compound	space group	method	density of states within about 0.4 eV of the Fermi level [states/eV per atom]	energy of mixing from Ta5W and Nb5W in the C2/m structure [meV/atom]
Ta2Nb3W	Cm	HSE12s	1.019	10.75